Computed values

tetragonal Fe2PtNi5 in No. 123 by PBEsol => density of states N(E) averaged over approximately E_F ± 0.2 eV 0.785 states/eV per atom, spin polarization around the Fermi energy -60.19 %, maximum local spin moment 2.916 μ_B